First-principles data

| compound | system | method | remark | result |
|---|---|---|---|---|
| amorphous form of In2O3 | In atom (bonded to 6 O; 3.75 Å from the defect) at an O vacancy (charge 0; the missing O was bonded to 3 In; nearest metals In at 1.5 Å, In at 2.0 Å, In at 2.3 Å, In at 3.4 Å and In at 3.6 Å) | HSE06 on r2SCAN geometries | such values missed their lab check, which had only other elements; a learned potential made the glass; it may ionize in a larger cell | ¹¹⁵In quadrupolar coupling constant C_Q 340 MHz |
| H2F3⁻-induced splitting of the Si–N bond of the water-solvated silicon nitride cluster Si(OH)3-NHSiH3 | 3 further explicit waters, etchant at 1 mol/L, associative path | ωB97M-V/C-PCM//B3LYP-D4 | this method missed its lab check | Gibbs energy change ΔG for forming the prereaction complex from the separated reactants at 25 °C 10.8 kJ/mol; first transition-state free energy referenced to the reactants at infinite separation (silicon–fluorine bond formation, 25 °C) 59.5 kJ/mol; Gibbs free energy of the intermediate (adduct) relative to the separated reactants at 25 °C -4.9 kJ/mol; Gibbs free energy change ΔG on going from the separated reactants to the second TS (Si–N scission) at 25 °C -2.1 kJ/mol; free energy of the product complex with respect to the isolated reactants at 25 °C -31.8 kJ/mol |
| amorphous Si3N4 with 4.3 NH2 and 4.3 NH per 100 Å² of surface | MoO2Cl2 adsorbed on a full inhibitor layer of butyltrihydroxysilane (bound by Si(nBu)(OH)3 + NH2* → SiC4H11O3* + NH3; 3.4 per nm²), 1.16 nm² cell, gas at 10 Pa | transition-state theory on ωB97M-V//r2SCAN+rVV10 | not checked against measurements; one patch of a glass that a learned potential made; the slab has a lower form; with estimated vibrations | lg θeq for molecular adsorption at 400 °C, with no reactions considered -8.7 |
| electron-induced dipolar dissociation of gaseous GeCl(OH)2 into Cl⁻ and Ge(OH)2⁺ | - | PBE0-D3(BJ)//ωB97X-D3(BJ) | not checked against measurements | thermochemical threshold Eth(0 K) 8.03 eV |
| amorphous indium gallium zinc oxide with an atomic ratio of In:Ga:Zn = 4:1:1 | O atom (bonded to 3 In; 3.93 Å from the defect) at interstitial H (charge +1; as a hydroxyl; nearest metals In at 2.7 Å, In at 2.7 Å, In at 2.8 Å, In at 3.0 Å and In at 3.1 Å) | LAK on r2SCAN geometries | such values missed their lab check; a learned potential made the glass; the structure isn't a minimum in HSE06; includes a lasting rearrangement of the glass | C_Q (e²qQ/h) of ¹⁷O 5.19 MHz |
| amorphous Al2O3 with 7.2×10¹⁴ OH/cm² | reaction MoOF4 → MoOF3* + F* at a full inhibitor layer of acetic acid (bound by AcOH + OH* → C2H3O2* + H2O; 5.4 per nm²), less one molecule per cell,, 1.11 nm² cell, gas at 10 Pa | transition-state theory on HSE06-D3(BJ)//r2SCAN+rVV10 | not checked against measurements; one patch of a glass that a learned potential made; the reference layer relaxed to a lower form; the slab has a lower form; with estimated vibrations | common logarithm of the forward reaction rate coefficient (per second, from the adsorbed state) at 400 °C 2.9 |
| underdense amorphous InGaZnO4 of density 5.53 g/cm³ | O atom (bonded to 1 In, 1 Ga and 2 Zn at 1.86 to 2.16 Å), defect-free, quenched sample 4 | r2SCAN with semicore states | such values missed their lab check; a learned potential made the glass | C_Q (e²qQ/h) of ¹⁷O 3.21 MHz |
| aqueous-phase reaction [HfF(OH)(H2O)5]²⁺ + HF → [HfF2(H2O)6]²⁺ | - | r2SCAN-D4/SMD//B3LYP-D4 with 12 explicit outer waters | not checked against measurements, and ωB97M-V/SMD's mean absolute error on binding constants is 1.8 log units | log K at 25 °C 2.5 |
| a free-standing (110) film of 4 cation layers cut from tetragonal (P42/nmc) ZrO2 | indexed on a 3.6 × 3.6 × 5.2 Å cell, with 2 H2O taken up on each face per 26 Å² cell | HSE06 on r2SCAN+rVV10 geometries | this method missed its lab check; sensitive to the arrangement of H; the k-mesh can miss a band edge | ionisation potential from the bulk valence band maximum averaged over the two faces 6.69 eV |
| the gas-phase reaction Zr(OMe)3(OSiMe3) → Zr(OMe)3 + OSiMe3 | - | a collision-limit estimate on PBE0-D3(BJ) | not checked against measurements | upper-limit estimate of log10(k∞ / s⁻¹) at T = 200 °C -38.2; upper-limit estimate of log10(k∞ / s⁻¹) at T = 300 °C -27.9; upper-limit estimate of log10(k∞ / s⁻¹) at T = 400 °C -20.7 |
| the reaction Ni(CH3N(CH2)CH2CH2N(CH3)CH3)Cl2* → NiCl2* + CH3N(CH2)CH2CH2N(CH3)CH3* on Ni/Si-terminated NiSi(111) | - | optB88-vdW//rev-vdW-DF2 | this method puts whole depositions too far uphill | reaction energy at infinite separation of the adsorbed species -0.12 eV |
| gas-phase dissociation InH(OMe)⁻ → InH⁻ + OCH3 | - | ωB97M-V//ωB97X-D3(BJ) | not checked against measurements | dissociation energy D_0 3.34 eV |
| the gas-phase reaction NH3 + cyclo[OSiH2OSiH2OSiH2] → NH2SiH2OSiH2OSiH2OH | second reactant: a molecular model of a siloxane ring of three Si; surface modeled: silica | ωB97M-V//ωB97X-D3(BJ) | not checked against measurements | molar reaction enthalpy ΔrH at T = 298 K 20.7 kJ/mol; reaction Gibbs energy ΔrG at 100 °C and 1 bar 63.0 kJ/mol; reaction Gibbs energy ΔrG at 200 °C and 1 bar 74.7 kJ/mol; reaction Gibbs energy ΔrG at 300 °C and 1 bar 86.3 kJ/mol; reaction Gibbs energy ΔrG at 400 °C and 1 bar 97.7 kJ/mol |
| AlN (wurtzite), Mg content 37.5% and Mo content 12.5% of cation sites | stress-free, one quasi-random Al24Mg18Mo6N48 cell | r2SCAN+rVV10 | not checked against measurements; an electronic state is unsure | cell length a 3.265 Å; lattice constant c 5.000 Å |
| gas-phase electron-impact dissociative ionization Ir(SiH3)(CO)4 + e⁻ → CO⁺ + Ir(SiH3)(CO)3 + 2e⁻ | - | r2SCAN-D4//ωB97X-D3(BJ) | not checked against measurements | thermochemical threshold Eth(0 K) 15.24 eV |
| In-doped wurtzite Al0.75Sc0.25N with In on 16.7% of cation sites | stress-free, one quasi-random Al28Sc12In8N48 cell, single domain | DFT-HSE06 | the same calculation in r2SCAN+rVV10 missed its lab check | piezoelectric charge constant d33 12.8 pm/V; piezoelectric charge constant d31 -5.0 pm/V; piezoelectric charge constant d15 -3.3 pm/V; effective thin-film piezoelectric constant d33,f, clamped in plane, along c 7.80 pm/V |
| 4-layer stack of H-MoTe2 in AbA CaC AcA CaC stacking | sites lettered from the bottom, anions in capitals | HSE06 on r2SCAN+rVV10 geometries | not checked against measurements | theoretical E_gap 1.32 eV |
| gaseous Ru(C4H6)(CO) | name: (butadiene)(carbonyl)ruthenium | ωB97M-V//ωB97X-D3(BJ) | - | Ru 4d character of the orbital vacated on vertical ionization 92 %; rms radius of the hole orbital for vertical ionization 1.2 Å |
| an SnS-type monolayer of SnSe | at +4% strain along the zigzag axis with the other axis held, relaxed from a polar start | DFT (LDA) | not checked against measurements; the polar form is unstable; another form is lower than the polar one | energy of the valence band top measured from the vacuum level above -4.444 eV; EC − E_vac,top -3.957 eV |
| amorphous In-Ga-Zn oxide (In:Ga:Zn = 1:2:1) | Ga atom (neighbours O at 1.86, 1.87, 1.88 and 1.93 Å; nearest metal Ga at 2.89 Å; 2.59 Å from the defect) at an O vacancy (charge +2; the missing O was bonded to 1 In and 2 Ga; nearest metals Ga at 2.0 Å, In at 2.4 Å, Ga at 2.6 Å, Zn at 2.6 Å and In at 3.2 Å) | HSE06 ΔSCF on r2SCAN geometries | not checked against measurements; a learned potential made the glass; includes a lasting rearrangement of the glass; without the cell's charged background, about 0.2 eV higher per unit of positive charge | Ga 2p core-level binding energy shift relative to the Ga average in the defect-free film 0.55 eV |
| hydroxylated α-cristobalite SiO2(101) (single silanols, 4.9 OH/nm²) | band of the Si-O stretch of OH bonded to Ga and Si (mixed with the motion of the slab's own bonds; one mode per cell) at the reacting site after the step O-H* + GaMe3 → O-GaMe2* + CH4, 1.6 nm² cell | r2SCAN+rVV10 | the product may have lower forms | mean length of the bonds involved in the stretch 1.663 Å; bond-projected interatomic force constant in Cartesian coordinates 20.5 eV/Å²; fraction of the band's vibrational character from the assigned motion 65 % |
| ZnBr adsorbate on Mo(110) | - | rev-vdW-DF2 | - | total net Bader charge summed over the adsorbate atoms -0.41 e; adsorbate-induced work function change, one adsorbate per 1.12 nm² -0.12 eV; harmonic ν_max of the adsorbate 185 cm-1 |
| rupture of the Si–N linkage of Si(NH2)F2–N(SiH3)2 (a molecular model of silicon nitride) by HF and H3O⁺ acting together in water | 3 further explicit waters, etchant at 1 mol/L, its parts already together, associative path | ωB97M-V/C-PCM//B3LYP-D4 | this method missed its lab check; probably overstates the barrier, as another protonated group would leave first; ωB97M-V's Si-N barriers are far below those from measured etch rates | effective activation Gibbs energy at 25 °C (maximum rise above the lowest preceding minimum, reactants included) 50.4 kJ/mol; log10 k (Eyring, per bond, k in s⁻¹, 25 °C, 1 M preassociated etchant) 4.0 |
| Ni diffusion along the Σ9 (114)[1-10] symmetric tilt grain boundary in bcc W | - | RPBE | the same calculation in r2SCAN missed its lab check | excess energy of Ni on a substitutional site over the most favorable Ni configuration there 0.00 eV; energy of the Ni–vacancy pair on the W lattice sites above the Ni ground-state configuration there 1.68 eV; energy difference between the Ni interstitial or interstitialcy and the most stable state of Ni there 0.01 eV |
| reaction Ru(acac)* + O* → Ru(CH3C(O)CHC(CH2)O)* + OH* on Ru(10-11) | acac: acetylacetonate | rev-vdW-DF2 | this method puts whole depositions too far uphill; close to its periodic image, so may depend on the cell's size | reaction energy at infinite separation of the adsorbed species 0.03 eV |
| sinoite (Si2N2O) | Fe substitutional on Si, charge -2, spin 2, about C1 symmetry, nucleus: O with 1 Si at 1.56 Å and 1 Fe at 1.88 Å, 1.88 Å from the atom with the most spin | DD-PBE0 on HSE06 geometries | - | ¹⁷O isotropic hyperfine coupling constant -9.53 MHz; anisotropic ¹⁷O hyperfine coupling constant b (A∥ = a + 2b) -1.08 MHz; CQ(¹⁷O) -2.41 MHz; ∫(ρ↑ − ρ↓) dV over the atom's Voronoi cell 0.086 electrons |
| substitutional As on one Si site 2.5 Å below the Si-terminated (112) surface of tetragonal MoSi2 | - | rev-vdW-DF2 | this method missed its lab check on pure metals | reaction energy of As-for-Si substitution by AsH3 gas, with 3/2 H2(g) and solid Si as by-products -0.13 eV; solute segregation energy (zero at the corresponding site 4.4 Å deep, negative where this site is more stable) 0.09 eV |
| SiF(OH) + F channel of gas-phase SiF2(OH) dissociation | - | PBE0-D3(BJ)//ωB97X-D3(BJ) | not checked against measurements | energy required to break the bond at T = 0 K 4.52 eV |
| the gas-phase dissociative electron attachment e⁻ + Sc(SiH3)Cl2 → Sc(SiH3)Cl + Cl⁻ | - | CCSD(T)//ωB97X-D3(BJ) | not checked against measurements | thermochemical threshold Eth(0 K) 1.90 eV |
| surface decomposition of SiCl2F2* to SiClF2* + Cl* on the Si termination of tetragonal-phase WSi2(112) | - | r2SCAN+rVV10//rev-vdW-DF2 | the same calculation in rev-vdW-DF2 missed its lab check; the saddle is mainly another motion than the bond's breaking | Ea from the adsorbed reactant 0.47 eV; ETS relative to the gas-phase reactant 0.13 eV |
| bare CoSi2(111), ending in a Si-Co-Si trilayer | surface Co atom (bonded to 7 Si, and to Cl of the adsorbate; 0.5 Å below the adsorbate-free surface's top heavy atom) beside reacted SiHCl3 (split into Cl2Si (on Co and Si), H (on Si) and Cl (on Co and Si)), coverage 0.91 per nm² | r2SCAN ΔSCF on r2SCAN+rVV10 geometries | its lab check passed, but had no case like this; its calibration, in a metal, may not carry over; other products may be lower | cobalt 2p3/2 electron binding energy below the Fermi level after calibration against a single experimental peak 778.25 eV |
| cementite-type Pd3P | r2SCAN structure, axes c < a < b | DFT-PBEsol | - | ballistic conductance per unit area across the (111) plane 0.443 ×10¹⁵ S/m² |